DFT results

a (101) superlattice of rutile TiO2 and SnO2 (3 and 1 cation planes in turn, stress-free, space group Pc) was studied in r2SCAN+rVV10 (remark: not checked against measurements; the rutile cell can't hold a distortion that may lower it), where its mean bond length of Ti equals 1.954 Å, its shortest bond of Ti equals 1.887 Å, its effective coordination number of Ti equals 5.8, its largest displacement of Ti from its ideal site equals 0.16 Å, its mean bond length of Sn equals 2.045 Å and its shortest bond of Sn equals 2.020 Å.